{"formula": "third transition state in the aqueous oxidation of the Ge-Si bond of Ge(OH)3-SiH3 (a cluster model of SiGe) by peracetic acid with HF", "case": "3 further explicit waters, etchant at 1 mol/L, its parts already together, multistep oxidation; at this point: H transfer", "xc": "ωB97M-V/SMD//B3LYP-D4", "Ge-Si Wiberg bond order (bond to the leaving group)": 0.81, "IAO charge on the central Ge atom [e]": 1.21, "leaving-silicon IAO charge [e]": 0.69}
{"formula": "clean (10-10) surface of AlN", "case": "F atom (in C5H2F5O2; bonded to C, and to Al of the surface) of reacted hexafluoroacetylacetone (enol) (split into C5H2F5O2 (on Al and N) and F (on Al)), coverage 1.08 per nm²", "xc": "r2SCAN ΔSCF on r2SCAN+rVV10 geometries", "remark": "not checked against measurements; other products may be lower", "core-level F 1s binding-energy shift relative to F bonded to C in gaseous Hhfac, a mean over 3 such atoms [eV]": -1.43, "initial-state part of the F 1s shift (relative to F bonded to C in gaseous Hhfac, a mean over 3 such atoms) [eV]": 0.49, "final-state (screening) part of the F 1s shift (relative to F bonded to C in gaseous Hhfac, a mean over 3 such atoms) [eV]": -1.92}
{"formula": "hexagonal lanthana", "case": "iron-for-lanthanum substitution, charge +2, spin 7/2, about Cs symmetry, nucleus: O with 1 Fe at 1.91 Å and 3 La at 2.61 to 2.85 Å, 1.91 Å from the atom with the most spin", "xc": "r2SCAN on HSE06 geometries", "oxygen-17 quadrupole coupling constant (QCC) [MHz]": 0.69, "local spin population from Voronoi analysis [electrons]": 0.505}
{"formula": "gas-phase ligand exchange ZnCl2 + Al(N(CH3)2)3 → Zn(N(CH3)2)Cl + Al(N(CH3)2)2Cl", "xc": "ωB97X-D3(BJ)", "reacting Zn-Cl bond length in reactant 1 [Å]": 2.08, "MBO of the reacting Zn–Cl bond in reactant 1": 1.10, "atomic charge of Zn in the first reactant from Hirshfeld population analysis [e]": 0.56, "reacting Al-N bond distance in reactant 2 [Å]": 1.78, "MBO of the reacting Al–N bond in reactant 2": 1.11, "Hirshfeld charge of the aluminum atom in the second reactant [e]": 0.58}
{"formula": "α-aluminum oxide", "case": "complex of a gallium-for-aluminum substitution and a lanthanum-for-aluminum substitution, charge +2, spin 1, about C1 symmetry, nucleus: Al with 6 O at 1.78 to 2.24 Å, 6.63 Å from the atom with the most spin", "xc": "DFT-HSE06", "remark": "the isotropic part lacks core polarization", "²⁷Al isotropic hyperfine coupling constant [MHz]": -9.98, "axial part b of the aluminum-27 hyperfine interaction (A∥ = A_iso + 2b) [MHz]": -0.22}
{"formula": "monoclinic zirconium dioxide", "case": "complex of a gallium-for-zirconium substitution and fluorine at an interstitial site, in its lowest form at each charge", "xc": "DD-r2SCAN", "remark": "not checked against measurements", "lowest principal elastic dipole moment at charge 0 (positive sign: defect expands the lattice) [eV]": -9.8, "P2 (q = 0), elastic dipole tensor eigenvalue with P1 ≤ P2 ≤ P3 (positive for expansion) [eV]": 3.1, "elastic dipole tensor, max. principal value (q = 0, > 0 for expansion) [eV]": 12.3}
{"formula": "HfO2 film on the Ge(001) substrate", "case": "added P atom (bonded to 1 O at 1.69 Å and 2 Ge at 2.40 to 2.44 Å; 0.3 Å into the Ge from the interface) at a Ge dangling bond (backed by two Ge and one O) with P in place of the Ge (charge 0; 0.3 Å into the Ge from the interface) in a stack", "xc": "DFT-HSE06", "remark": "one small model of the interface; includes a wider rearrangement of the stack", "q_IAO(P) in the ground state [e]": 0.45}
{"formula": "bilayer of BiTeCl (Cl-Bi-Te from the bottom) on BiTeCl (Te-Bi-Cl from the bottom) in AbC CbA stacking", "case": "sites lettered from the bottom, anions in capitals", "xc": "optB86b-vdW", "remark": "not checked against measurements; sensitive to the choice of valence shells", "total energy relative to the AbC AcB stacking [meV per unit cell]": 98.16, "vertical separation between the closest atomic planes of neighboring layers [Å]": 3.556}
{"formula": "cleavage of the Si–N bond of the silicon nitride cluster model Si(NHSiH3)(NH2)2-NH2 by HF in aqueous solution", "case": "3 further explicit waters, etchant at 1 mol/L, associative path", "xc": "LC-ωPBE-D3(BJ)/SMD//B3LYP-D4", "remark": "this method missed its lab check; the change with temperature is unreliable; ωB97M-V's Si-N barriers are far below those from measured etch rates", "common logarithm of the transition-state theory (TST) rate per bond per second in 1 molar etchant at 80 °C": 8.7}
{"formula": "SnF4 (001)", "case": "ligand transfer F* + AlCl(CH3)2 → CH3* + AlFCl(CH3), which hands CH3 to a top Sn atom (originally bonded to 6 F), 1.65 nm² cell", "xc": "r2SCAN+rVV10", "C-Sn separation at the saddle point (bond formed in the reaction) [Å]": 3.08, "Al-F separation at the saddle point (bond formed in the reaction) [Å]": 1.91, "Al-C separation at the saddle point (bond broken in the reaction) [Å]": 2.00, "F-Sn separation at the saddle point (bond broken in the reaction) [Å]": 1.97, "lower bound on the imaginary-mode wavenumber of the transition state [cm-1]": 137}
{"formula": "Pca2_1 Hf0.5Zr0.5O2(001) ferroelectric capacitor with Si-terminated CoSi2(001) electrodes under short-circuit boundary conditions", "case": "8 cation planes thick, ordered alloy, fluorite-type CoSi2 strained to fit the film, abrupt single-domain model, polarization counted from cubic fluorite, with 1/2 N added for each outermost cation at its top interface", "xc": "PBEsol on r2SCAN+rVV10 geometries", "remark": "not checked against measurements; the electrode is strained by up to 5.1%; such voltages were far off in lab checks, mostly with the wrong sign", "built-in voltage Vbi (top minus bottom electron barrier, D = 0) [V]": -0.34}
{"formula": "amorphous indium gallium zinc oxide (In:Ga:Zn = 1:3:6 in atomic ratio) with interstitial hydrogen", "case": "154-atom sample no. 7", "xc": "HISS + transition-state theory with r2SCAN prefactors", "remark": "a learned potential made the glass; the activation energy is too high, to judge by measurements", "log10 of the diffusion pre-exponential factor D0 in cm²/s, charge state +1, 100 to 400 °C": -1.2}
{"formula": "InAl3P4", "sg": "P-43m", "case": "Sb on In's site, an ordered alloy", "xc": "G0W0@r2SCAN + r2SCAN relaxation energies", "remark": "the host's gap may be too narrow; not converged with the cell's size; not checked against measurements", "double donor level (2+/+) above Ev [eV]": 1.31, "donor level (+/0) above Ev [eV]": 1.78}
{"formula": "bare β-Ga2O3(010)", "case": "surface Ga atom (bonded to 3 O, and to Br of the adsorbate; 0.1 Å below the adsorbate-free surface's top heavy atom; Ga-O 1.81 to 1.87 Å, Ga-adsorbate Br 2.41 Å) beside reacted HBr (split into Br (on Ga) and H (on O)), coverage 0.73 per nm²", "xc": "r2SCAN on r2SCAN+rVV10 geometries", "remark": "the surface is metastable, as it has a lower form; other products may be lower", "net Bader charge of the gallium atom in the ground state [e]": 1.81, "net Bader charge of the core-ionized gallium atom, core-hole charge included [e]": 2.13}
{"formula": "CCHN* on Co/Si-terminated CoSi2(110)", "xc": "RPBE//rev-vdW-DF2", "remark": "the same calculation in rev-vdW-DF2 missed its lab check", "formation energy w.r.t. CH4(g) + NH3(g) + H2(g) [eV]": 3.99}
{"formula": "substrate-free film of 6 cation layers cut parallel to (0001) from a wurtzite-type ZnO crystal (P63mc)", "case": "2×2 cell, with 4 × (Cl⁻ added on the positive face and H⁺ added on the negative face) per 36 Å² cell", "xc": "one-shot HSE06 on r2SCAN+rVV10 orbitals and geometries", "remark": "not checked against measurements; some molecules are loosely bound and turn easily; sensitive to the arrangement of H; the k-mesh can miss a band edge", "electron affinity (EA) based on the bulk conduction band edge, on the face with positive polarisation charge [eV]": 5.83, "χ (bulk CBM, P⁻ surface) [eV]": 2.68}
{"formula": "N2H4* → NH2NH* + H* on acac-precovered Ir(111) (3.1 acac/nm²)", "case": "1.61 nm² cell, acac: acetylacetonate", "xc": "RPBE//rev-vdW-DF2", "remark": "the layer has a lower arrangement that the search missed; the barrier may be too high, as the path starts above the reactants' lowest state; the search may have missed a lower arrangement of the layer; the clean surface's cell may differ in width", "TS energy shift, covered minus clean surface, gas-referenced [eV]": 1.11}
{"formula": "amorphous ternary oxide containing gallium and zinc in a mole ratio of 5 to 1", "case": "O atom (neighbours Ga at 1.91 Å (which has 4 O), Ga at 1.93 Å (4 O), Ga at 2.00 Å (4 O); 2.1 Å from the defect) at an O vacancy (charge +2; the missing O was bonded to 3 Ga; nearest metals Ga at 1.9 Å, Ga at 2.8 Å, Ga at 2.9 Å, Ga at 3.1 Å and Ga at 3.6 Å)", "xc": "r2SCAN with a full core hole", "remark": "such values missed their lab check; a learned potential made the glass; includes a lasting rearrangement of the glass", "shift in the O K-edge absorption threshold with respect to the same atom without the defect [eV]": 1.15, "shift of the intensity-weighted mean energy of the O K-edge absorption vs. the same atom with the defect absent [eV]": -0.07}
{"formula": "Al3Ru2", "sg": "No. 139", "case": "nickel-for-ruthenium substitution", "xc": "DFT-r2SCAN", "partial charge on nickel from Bader analysis [e]": -1.45, "local magnetic moment on Ni [μB]": 0, "V_rel [Å^3]": -2.2, "minimum Ni-Al distance [Å]": 2.51, "minimum Ni-Ru distance [Å]": 2.93}
{"formula": "second transition state in the aqueous cleavage of the Si-O bond of Si(CH3)F2-OSiH3 (a cluster model of a low-k organosilicate) by water (helped by H3PO4)", "case": "3 further explicit waters, etchant at 1 mol/L, associative path; at this point: H transfer", "xc": "ωB97M-V/SMD//B3LYP-D4", "Si-O Wiberg bond order (bond to the leaving group)": 0.48, "IAO charge on the central Si atom [e]": 1.87, "leaving-oxygen IAO charge [e]": -0.99}
{"formula": "amorphous ternary oxide containing indium and gallium in a mole ratio of 1 to 5", "case": "Ga atom (bonded to 4 O; 3.67 Å from the defect) at an O vacancy (charge +2; the missing O was bonded to 3 Ga; nearest metals Ga at 1.9 Å, Ga at 1.9 Å, Ga at 2.0 Å, Ga at 3.5 Å and Ga at 3.6 Å)", "xc": "DFT-r2SCAN", "remark": "not checked against measurements; a learned potential made the glass; without the cell's charged background, about 0.2 eV higher per unit of positive charge; with the core hole its sign may differ", "Ga 1s BE shift (initial state only) vs. mean Ga BE of the defect-free film [eV]": -0.25, "Ga 1s BE shift (initial state only, same atom, defective minus pristine) [eV]": -0.27}
{"formula": "amorphous ternary oxide containing gallium and zinc in a mole ratio of 2 to 1", "case": "Zn atom (bonded to 4 O; 3.85 Å from the defect) at an O vacancy with one H 3.0 Å away (charge -1; as H on metal; the missing O was bonded to 2 Ga and 2 Zn; the metals nearest to the vacant site are Ga at 1.1 Å, Ga at 1.7 Å, Zn at 2.5 Å, Ga at 3.2 Å and Zn at 3.4 Å)", "xc": "DFT-r2SCAN", "remark": "such values missed their lab check; a learned potential made the glass; metals trap two of the electrons; includes a lasting rearrangement of the glass", "⁶⁷Zn quadrupolar coupling constant C_Q [MHz]": 37.7, "EFG tensor asymmetry": 0.36}
{"formula": "hydroxylated monoclinic HfO2(-111) surface (2.3 terminal OH/nm², 2.3 bridging OH/nm²)", "case": "Si atom (bonded to 2 F, and to O and Hf of the surface) of intact adsorbed SiF2, coverage 0.76 per nm²", "xc": "PBEsol ΔSCF on r2SCAN+rVV10 geometries", "remark": "its lab check passed, but had no case like this", "binding energy Eb of the silicon 2p3/2 level with respect to the vacuum level of the surface without adsorbates (calibrated to one measured line) [eV]": 107.03}
{"formula": "Mo (molybdenum)", "sg": "No. 229", "case": "randomly distributed Br_Mo substitutional defects, 6.0 per 100 lattice sites", "xc": "r2SCAN on PBEsol geometries", "approximate relative contribution of molybdenum to the PDOS at EF [%]": 98, "approximate relative contribution of bromine to the PDOS at EF [%]": 2}